Computed values

formula & case & method & remark & 200 °C forward rate constant per site at unit coverages, log10(k/s⁻¹) & 300 °C forward rate constant per site at unit coverages, log10(k/s⁻¹) & 400 °C forward rate constant per site at unit coverages, log10(k/s⁻¹) \\
\hline
the reaction IrCp(CO)2* + O* → Ir(CO)2* + cyclo[CH(O)CHCHCHCH]* on Ir(211) precovered with 7.7 O per nm² & 1.82 nm² cell & harmonic transition-state theory on RPBE//rev-vdW-DF2 & an adsorbed state may be short-lived; a lower path, on which other bonds change too, may exist; only an estimate, as no saddle converged; may be too fast, as any rise to the separated fragments isn't counted & -12.5 & -8.0 & -4.8 \\